Simulation summary

Compound, Symmetry, Method, Bulk modulus B [GPa]
NbPt2Cu, Pmmm, DFT (PBEsol), 246
MgY₃C, "Pm-3m, #221", DFT (PBEsol), 69
Ti₃TaIr₂, "Cmmm, #65", DFT (PBEsol), 217
Ir₄Mg₃In₅, "P-43m, #215", DFT (PBEsol), 105